First-principles data

- hydroxylated wurtzite ZnO(10-10) with 3.0 terminal OH, 3.0 bridging OH and 3.0 H2O per nm², N atom (in C6H18N3Sn; bonded to 2 C and Sn; one of 2 alike) of the adsorbed product of the step O-H* + Sn(NMe2)4 → O-Sn(NMe2)3* + HNMe2, adsorbed at a surface density of 0.75 × 10¹⁴ per cm²: r2SCAN on r2SCAN+rVV10 geometries (remark: the product may have lower forms) Bader charge on N in the ground state -1.29 e, atoms-in-molecules (AIM) charge on N with the core vacancy present and its charge counted -1.20 e, screening electrons gained by the adsorbate with the core hole (Bader count, which overstates charge transfer) 0.15, CLS_max − CLS_min for N 1s over like atoms (initial state) 0.42 eV
- N replacing O near the interface of an amorphous SiO2 layer on amorphous InGaZnO4, d = 1.3 Å from interface 1 into a-InGaZnO4, first shell 1 Ga / 2 In: r2SCAN (remark: one site in one model; shallow levels aren't counted; includes a wider rearrangement of the stack; a lower state of another sort isn't counted; a more oxidized form may be more stable) q(EF = E_VBM), a-InGaZnO4 5 e, stable charge state with the Fermi level at the conduction band minimum of a-InGaZnO4 -1 e
- monoclinic hafnium oxide in P21/c, Y–Sn complex (Y(Hf)–Sn(Hf)), lowest-energy structure taken separately for each charge: r2SCAN (remark: the supercell may bias an open shell's anisotropy; not checked against measurements) lowest eigenvalue of the elastic dipole tensor in charge state 0 (positive for lattice expansion) 6.4 eV, second-largest principal component of the elastic dipole tensor for charge state 0 (positive if the defect expands the lattice) 12.4 eV, maximum eigenvalue of the elastic dipole tensor Pij for q = 0 (positive = expansive) 16.4 eV
- an Al vacancy with added 3 H near the interface of amorphous Al2O3 on amorphous InGaZnO4, 1.8 Å into the amorphous Al2O3 from interface 1: r2SCAN (remark: one site in one model; includes a wider rearrangement of the stack; not checked against measurements) EB (positive = exothermic binding) from 3 atomic H, midgap EF in a-InGaZnO4 13.86 eV, passivation energy gain relative to 3 free H atoms (positive = bound), for the Fermi level at EC in a-InGaZnO4 11.59 eV
- pristine (111) facet of Al, ordered monolayer of the thiol C6H5F9S (R-SH → RS* + ½ H2, R = 1H,1H,2H,2H-perfluorohexyl), 1-molecule cell, 2.42 molecules/nm²: rev-vdW-DF2 count of tail torsion angles in the gauche state 0 per cell, number of adsorbate–surface bonds averaged over the molecules 2 per molecule, mean molecule–substrate sulfur–aluminum bond distance 2.45 Å
- molybdenum (Mo) in Im-3m, substitutional W (W(Mo)), 108-atom host supercell: r2SCAN local magnetic moment on W 0.00 Bohr magnetons
- amorphous indium-gallium oxide (1:2 In:Ga), O atom (bonded to 1 In and 2 Ga; 1.64 Å from the defect) at interstitial H (charge +1; as a hydroxyl; nearest metals Ga at 2.2 Å, Ga at 2.4 Å, Ga at 2.5 Å, In at 2.9 Å and Ga at 3.3 Å): r2SCAN (remark: not checked against measurements; a learned potential made the glass; without the cell's charged background, about 0.2 eV higher per unit of positive charge; with the core hole its sign may differ) initial-state ΔBE(O 1s) vs. the O mean in the defect-free film -0.23 eV, O 1s binding energy shift without final-state effects, relative to the same atom in the absence of the defect 0.44 eV
- tetragonal SrTiO3(001) with TiO2 termination, initially bare, after exchange of 7.4 O/nm², each for 2 Cl, 1.21 nm² surface cell: r2SCAN+rVV10 (remark: a rebuilt layer, which a real surface needn't reach; from a provisional projection) avg. Cl–Sr ICOHP, added Cl bonded to 1 Sr and 1 Ti -0.79 eV, mean ICOBI bond order per Cl–Sr bond for added Cl bonded to 1 Sr and 1 Ti 0.10, mean Ti–Cl ICOHP for added Cl bonded to 1 Sr and 1 Ti -3.80 eV, mean ICOBI(Cl–Ti) bond order, added Cl bonded to 1 Sr and 1 Ti 0.73